{"compound": "GaP", "system": "substitutional titanium on the gallium site, charge -1, spin 1, about Td symmetry, nucleus: P with 3 Ga at 2.33 Å and 1 Ti at 2.45 Å, 2.45 Å from the atom with the most spin, mean of 4 alike", "method": "r²SCAN on HSE06 geometries", "remark": "the isotropic part lacks core polarization", "isotropic component of the phosphorus-31 hyperfine tensor [MHz]": -47.8, "dipolar ³¹P hyperfine coupling T (A∥ = A_iso + 2T) [MHz]": -1.33}